tetragonal Hf2CuZnSi4 [P-4m2], Ga-on-Zn substitution, sublattice concentration 1/4
functional: PBE
density of electronic states g(E) within roughly 0.4 eV on either side of the Fermi level: 0.184 states/eV per atom

rhombohedral antimony telluride [R-3m], neutral missing Sb atom, supercell size: 35 atoms, chemical potential limit: Te-rich
functional: PBE+D3(BJ)
ΔEf: 1.3 eV

WMoSTe3 [P-3m1], Bi substituting for Te (site 1 of 3), 1 in 18
functional: rev-vdW-DF2
ΔE_sub: 1.4 eV

vanadium dioxide, (100) slab, around 9 angstroms thick, outermost oxygen swapped out for selenium
functional: PBEsol
average nearest-neighbour interatomic distance: 1.925 Å
thickness excluding van der Waals radii: 10.21 Å
substituent–host NN distance in the slab: 2.417 Å

monoclinic Cd3ZnTeSSe2 [Cm]
functional: LDA
average volume per atom: 26 Å³/atom

trigonal MgCd2Ag3 [P-3m1]
functional: PET-MAD-S 1.6 (machine-learned potential)
E_form: -0.1 eV atom⁻¹

GeSiO4 [Pmn21], (100) surface, 5.6 Å film
functional: HSE06@PBE
CBM depth below vacuum: 4.8 eV

MnPdGe, (10-10) slab, around 10 angstroms thick, outermost palladium swapped out for platinum
functional: PBEsol
average nearest-neighbour interatomic distance: 2.533 Å
thickness excluding van der Waals radii: 8.489 Å
substituent–host NN distance in the slab: 2.428 Å

TiAl2 [I41/amd], (001) surface, 6.0 Å film
functional: PBEsol
density of states at the Fermi energy: 0.341 states/eV per atom

Ga2AlP3 [I-4m2], (100) surface, 7.7 Å film
functional: PBE+D3
remark: doubtful: it includes the strain energy of another functional's geometry
surface energy: 1.0 J/m²

Mo2AsP [Pmn21], (100) surface, 8.3 Å film
functional: PBE
vacuum work function: 4.4 eV

FeCoNi2 [Pmmm]
functional: EAM (force field)
lowest optical phonon frequency at Γ (imaginary shown as negative): 105.4 cm-1

CsCl-type ruthenium aluminide, Si-on-Al substitution, sublattice concentration 1/16
functional: PBEsol
ΔE_sub: -0.6 eV

rhombohedral ScInO3 (10-11) surface [R-3], slab thickness = 13.2 Å
functional: HSE06
theoretical minimum direct band gap: 4.133 eV

Rh2CdPb3 [Fmm2], (110) surface, 10.0 Å film
functional: PBE
density of electronic states g(E) within roughly 0.2 eV on either side of the Fermi level: 0.707 states/eV per atom

monoclinic Ag3Cr3Se2STe3 [Cm]
functional: LDA
average volume per atom: 21 Å³/atom